At the LAK on r2SCAN geometries level, a Zn atom (bonded to 4 O; 3.79 Å from the defect) at interstitial H (charge -1; as a hydroxyl; nearest metals Zn at 2.5 Å, Zn at 2.5 Å, Zn at 3.2 Å, Ga at 3.6 Å and In at 3.6 Å) in low-density amorphous structure of InGaZnO4 at 4.75 grams per cubic centimetre (remark: such values missed their lab check; a learned potential made the glass; metals trap two of the electrons, and in HSE06 such forms are almost never as stable as charge +1) shows a ⁶⁷Zn quadrupole coupling constant (C_Q) of -25.8 MHz.